Simulation summary

Crystal; System; Method; Remark; Result
thermal ALD of Ir on Ir(111) from IrH(PF3)4, then HCHO; doses: 10 Pa for 2 s then 100 Pa for 10 s, with 5 s purges; a mean-field microkinetic model on rev-vdW-DF2 (worse than guessing on published processes); "this model missed its lab check; no growth of Ir, with solid C favoured; that may be false, as this functional puts deposition too far uphill; not yet steady"; net Ir GPC at 300 °C 0.0093 atoms/nm²
thermal ALD of IrSi on Si-terminated IrSi(011) (b < a < c setting) using CpIr(C2H4)2 followed by SiH3Cl; doses: 10 Pa for 2 s then 100 Pa for 10 s, with 5 s purges; a mean-field microkinetic model on rev-vdW-DF2 (worse than guessing on published processes); "this model missed its lab check; growth from the precursor alone may be false; the model has no sink for the precursor's carbon, so any that stays limits growth; some by-products' volatility is assumed; no growth of IrSi, with solid C favoured; that may be false, as this functional puts deposition too far uphill"; "net Ir GPC at 200 °C 0.00 atoms/nm²; net Si GPC at 200 °C 0.00 atoms/nm²"